First-principles data

- aminated m-HfO2(001) surface with 3.8 bridging NH2 and 3.8 bridging OH groups per nm², following uptake of 5.7 HCl molecules per nm², reaction HCl(g) → HCl(surface, split or whole), 1.05 nm^2 surface supercell: rev-vdW-DF2//r2SCAN+rVV10 (remark: not checked against measurements; a rebuilt layer, which a real surface needn't reach; the starting surface has a lower form) coverage-averaged reaction energy, 0 → this coverage -1.34 eV, mean ΔE_rxn from 3.8 nm⁻² up to this coverage -0.66 eV
- alpha-quartz SiO2, complex formed by germanium on the silicon site and fluorine on the oxygen site (Ge_{Si}–F_{O}), charge 0, spin 1/2, about C1 symmetry, nucleus: O with 2 Si at 1.62 Å, 3.24 Å from the atom with the most spin: r2SCAN on HSE06 geometries (remark: in a test radical the isotropic part was over 25% off the all-electron value) ¹⁷O isotropic hyperfine coupling constant -11.7 MHz, anisotropic ¹⁷O hyperfine coupling constant b (A∥ = a + 2b) -2.20 MHz
- near-interfacial V_O defect with one F atom added, a-HfO2 on a-InGaZn4O7, distance from interface 1 into the amorphous InGaZn4O7: 2.7 Å: HISS (remark: one site in one model; shallow levels aren't counted) charge state stable throughout the band gap of amorphous InGaZn4O7 1 e
- the gas-phase dissociative electron attachment e⁻ + Si(NMe2)2(OMe) → Si(NMe2)(OMe) + NMe2⁻: ωB97M-V//ωB97X-D3(BJ) (remark: not checked against measurements) minimum energy thermochemically required for the reaction at 0 K 1.26 eV
- CH* on Co/Si-terminated CoSi(100), cell cross-section 1.17 nm^2: rev-vdW-DF2 surface work function at 6.8 adsorbates/nm² 4.04 eV, mean net charge per adsorbate from Bader analysis, coverage 6.8 per nm² -1.49 e, surface work function at 10.2 adsorbates/nm² 3.99 eV, mean net charge per adsorbate from Bader analysis, coverage 10.2 per nm² -1.25 e
- bare Cu(111) slab, pentakis(dimethylamido)tantalum adsorbed, simulation cell cross-section 0.88 nm²: rev-vdW-DF2//r2SCAN+rVV10 (remark: this method missed its lab check on desorption; crowded by its periodic images) molecular adsorption energy (negative if bound) -1.03 eV
- gas-phase reaction RuCp2 + Si(NH2)4 → Ru(NHSi(NH2)3)Cp + CpH, second reactant: a molecular model of an amino group; surface modeled: silicon nitride: ωB97X-D3(BJ) (remark: another of the model's groups binds in the highest saddle, which may lie too low) entropy change from separated reactants to the transition state on the singlet potential energy surface at 298 K and 1 bar -164.8 J/(mol K), ZPE(TS) − ΣZPE(isolated reactants) for the singlet path -8.6 kJ/mol
- initially clean wurtzite ZnO (10-10) with 0.7 O per nm² replaced by Cl at 2 Cl per O, 1.34 nm^2 surface supercell: RPBE//r2SCAN+rVV10 vacuum level shift relative to the unmodified surface, referenced to the electrostatic potential deep in the slab 0.30 eV
- PtAl in P213, oxygen displaced off-center from the platinum lattice site: RPBE (remark: not checked against measurements) E_f − E_f,min for O sites, Pt-rich limit bounded by zero native defect formation energy 0.00 eV, E_f − E_f,min for O sites, Al-rich limit bounded by zero native defect formation energy 0.00 eV, E_f − E_f,min for O sites at mid-range chemical potentials 0.00 eV
- electron-impact dissociative attachment of CaCl2 gas forming CaCl and Cl⁻: ωB97M-V//ωB97X-D3(BJ) (remark: not checked against measurements) minimum energy thermochemically required for the reaction at 0 K 1.43 eV
- the gas-phase dissociation BiOCl → BiCl + O: B2GP-PLYP-D3(BJ)//ωB97X-D3(BJ) (remark: not checked against measurements) ΔE_diss(0 K) 3.54 eV
- amorphous In-Ga-Zn oxide (In:Ga:Zn = 4:2:3), O atom (bonded to 1 In and 2 Zn; 3.79 Å from the defect) at an O vacancy (charge +2; the missing O was bonded to 1 In, 1 Ga and 1 Zn; nearest metals Zn at 2.1 Å, Ga at 2.4 Å, In at 2.5 Å, In at 3.0 Å and Zn at 3.0 Å): HSE06 on r2SCAN geometries (remark: such values missed their lab check; a learned potential made the glass) ¹⁷O QCC (C_Q) -3.97 MHz
- polar orthorhombic (Pca21) ZrO2 with Lu on 6.25% of the cation sites and compensating vacancies on 1.56% of the O sites, (001) film at 0% biaxial strain, one quasi-random Zr30Lu2O63 cell, single domain, axis 1 the long one and 3 along the polarization as counted from fluorite: LDA (remark: not checked against measurements) stiffness tensor element c11 385 GPa, stiffness tensor element c22 384 GPa, stiffness tensor element c33 375 GPa, stiffness tensor element c23 134 GPa, stiffness tensor element c13 131 GPa, stiffness tensor element c12 164 GPa
- vacant O site near the boundary between non-crystalline Hf0.5Zr0.5O2 and non-crystalline SiO2, 1.2 Å into the amorphous Hf0.5Zr0.5O2 from interface 1, total charge +1, reaction: H in the O vacancy → the vacancy + H on a nearby anion: HISS + transition-state theory with a kT/h prefactor (remark: one path at one site in one model; not checked against measurements) log10 of the forward rate constant (s⁻¹) from the ZPE-corrected barrier at 125 °C -26.4, log10 of the forward rate constant (s⁻¹) from the ZPE-corrected barrier at 400 °C -10.1, decadic logarithm of the ZPVE-corrected rate constant of the reverse reaction in s⁻¹ at 125 °C 6.8, decadic logarithm of the ZPVE-corrected rate constant of the reverse reaction in s⁻¹ at 400 °C 9.5
- SiH2 on unpassivated CoSi2(111), Si-Co-Si trilayer-terminated, adsorbed without dissociation, 0.91/nm²: vdW-DF2 (remark: not checked against measurements) adsorption energy (negative if bound) -2.60 eV
- gaseous GaMe2(OH), name: hydroxodimethylgallium: binary-encounter-Bethe (BEB) theory on Hartree-Fock orbitals with an ωB97M-V threshold (remark: not checked against measurements) total electron-impact ionization cross section Q_ion(70 eV) 10.4 Å², total electron-impact ionization cross section Q_ion(100 eV) 10.3 Å², total electron-impact ionization cross section Q_ion(200 eV) 8.50 Å², total electron-impact ionization cross section Q_ion(500 eV) 5.26 Å², total electron-impact ionization cross section Q_ion(1000 eV) 3.29 Å²
- RuSi in Pm-3m, sulfur interstitial (S_{i}), lowest-energy site, S coordinated by 2 Si and 4 Ru: r2SCAN q_Bader(S) -1.32 e, V_Bader(S) 13.5 Å³
- a-In–Ga–Zn–O with cation ratio In:Ga:Zn = 5:1:3, O atom (bonded to 3 In and 1 Zn at 1.98 to 2.17 Å), no defects, quench #4: LAK on r2SCAN geometries (remark: such values missed their lab check; a learned potential made the glass) ¹⁷O QCC (C_Q) 1.57 MHz
- zinc-blende GaP in F-43m, W on Ga's site, in its lowest form at each charge: DD-r2SCAN (remark: not checked against measurements) ΔV_rel (q = -1, E_F = E_V) 1.5 Å³, Ω_rel for q = -1 with E_F at the conduction-band minimum 4.3 Å³, strain derivative of the defect formation energy, dE_f/dε, for biaxial tension in the (001) plane, q = -1, E_F at the VBM -10 meV/%, formation energy change per unit tensile strain under [110] uniaxial stress, q = -1, E_F at the valence band maximum -5 meV/%
- fluorinated β-phase Ga2O3(010) with 11.6 F per square nanometre, top Ga atom (originally bonded to 3 F and 2 O) carrying 3 CH3 (the surface has 3 F fewer), 1.37 nm^2 surface supercell: r2SCAN+rVV10 (remark: a state may be metastable; the surface is metastable, as it has a lower form) Bader net atomic charge (NAC) of Ga 1.41 e, sum of the Bader charges of the ligands -0.97 e, outward displacement Δz of the gallium atom 2.77 Å, d_min(Ga–surface) 2.05 Å, number of bonds still linking the Ga atom to the surface 1
- diamond cubic Si in Fd-3m, vacancy of Si, net spin 0 μB at charge +2 and 1 μB at charge +1: HISS (remark: may be wrong, to judge by measurements; this method missed its lab check) E(+2/+1) - E_VBM 0.17 eV, E_CBM - E(+2/+1) 1.25 eV
- Si dangling bond (backed by two O and one Ge) with added F near the interface of SiO2 on Ge(001), distance from interface 2 into the amorphous SiO2: 1.1 Å: r2SCAN (remark: one site in one model; shallow levels aren't counted; a lower structure may be missing) stable charge state throughout the Ge band gap 0.00 e
- amorphous In-Ga-Zn oxide (In:Ga:Zn = 3:1:1), In atom (with a share of the trapped electrons; neighbours O at 2.06, 2.24 and 2.25 Å; nearest metal In at 2.89 Å; 4.09 Å from the defect) at interstitial H (charge -1; as a hydroxyl; nearest metals Zn at 2.3 Å, Zn at 2.5 Å, In at 2.5 Å, In at 2.8 Å and Ga at 3.0 Å): r2SCAN ΔSCF (remark: not checked against measurements; a learned potential made the glass; metals trap two of the electrons, and in HSE06 such forms are almost never as stable as charge +1; includes a lasting rearrangement of the glass; without the cell's charged background, about 0.2 eV higher per unit of positive charge) indium 3d core-level binding energy minus its mean value in the film without defects -0.52 eV
- gaseous GeCl4(PMe3), name: tetrachloro(trimethylphosphine)germanium: ωB97X-D3(BJ) shortest center-to-ligand Ge-Cl distance 2.183 Å, longest Ge(center)–Cl(ligand) distance 2.193 Å, distance between the germanium and phosphorus atoms 2.419 Å, minimum Cl-Ge-Cl angle 94 °, widest angle at germanium between two Ge–Cl bonds 120 °, minimum Cl-Ge-P angle 86 °